r2SCAN+D4 predicts that N2O4Cl2F4 (Pm) has a net spin moment of 0.0 μB/atom.
r2SCAN+rVV10 gives LiTlSe (P4/nmm) a net spin moment of 0.0 μB/atom.
r2SCAN gives Zr3Mo3SiP2 (P-62m) a net spin moment of 0.0 μB/atom.
r2SCAN gives cobalt monogermanide (CoGe) (Pnma) a net spin moment of 0.0 μB/atom.
r2SCAN gives Sc3BCl3 (Pm-3m) a net spin moment of 0.0 μB/atom.
r2SCAN gives Pd4MnLu3 (Im-3m) a net spin moment of 0.0 μB/atom.
HSE06 predicts that ordered Ga0.5Al0.5N (P3m1) has a net spin moment of 0.0 μB/atom.
r2SCAN+rVV10 gives Nb2Bi2PbS4 (R-3m) a net spin moment of 0.0 μB/atom.
r2SCAN gives Al2PdLi (Fm-3m) a net spin moment of 0.0 μB/atom.
r2SCAN predicts that marcasite FeTe2 (Pnnm) has a net spin moment of 0.0 μB/atom.
PBEsol predicts that CuPt7Zr4Sc4 (P-43m) has a net spin moment of 0.0 μB/atom.
r2SCAN+rVV10 gives Li2F (R-3m) a net spin moment of 0.0 μB/atom.
r2SCAN predicts that NiLi3H (Pm-3m) has a net spin moment of 0.0 μB/atom.
r2SCAN+rVV10 predicts that In4BaI6 (I4/mmm) has a net spin moment of 0.0 μB/atom.
r2SCAN+rVV10 gives BeCuThSi2 (I-4m2) a net spin moment of 0.0 μB/atom.
r2SCAN+rVV10 predicts that anti-K2NiF4-type Ca4As2O has a net spin moment of 0.0 μB/atom.
r2SCAN gives BeMgC (P63/mmc) a net spin moment of 0.0 μB/atom.
r2SCAN+rVV10 gives InZn2CuSe4 (I-42m) a net spin moment of 0.0 μB/atom.
r2SCAN predicts that lithium tetrasilicate (Li2Si4O9) (R3) has a net spin moment of 0.0 μB/atom.
r2SCAN predicts that IrAgO3 (Cmcm) (remark: the magnetic order is undecided) has a net spin moment of 0.0 μB/atom.
PBE gives MoThB2 (Pnma) a net spin moment of 0.0 μB/atom.
r2SCAN gives Li5NpO6 (P3112) a net spin moment of 0.0 μB/atom.
r2SCAN gives CaMg2Hg (Cmcm) a net spin moment of 0.0 μB/atom.
r2SCAN+rVV10 predicts that MoK2O3Se (C2/m) has a net spin moment of 0.0 μB/atom.
r2SCAN predicts that Hf3Na4F15 (R-3) (remark: the magnetic order is undecided) has a net spin moment of 0.0 μB/atom.
r2SCAN predicts that AuBa2H4 (I4/mmm) has a net spin moment of 0.0 μB/atom.
r2SCAN predicts that Mg4CaSiSb2 (R-3m) has a net spin moment of 0.0 μB/atom.
r2SCAN predicts that Cs2W2O7 (P-3m1) has a net spin moment of 0.0 μB/atom.
r2SCAN gives AlGa2Ru2 (I4/mmm) a net spin moment of 0.0 μB/atom.
r2SCAN+rVV10 predicts that Al2TlRbTe4 (I422) has a net spin moment of 0.0 μB/atom.
r2SCAN+rVV10 predicts that selenium(IV) oxide (SeO2) (Pna21) has a net spin moment of 0.0 μB/atom.
r2SCAN predicts that Pb3MgLi2 (P4/mmm) has a net spin moment of 0.0 μB/atom.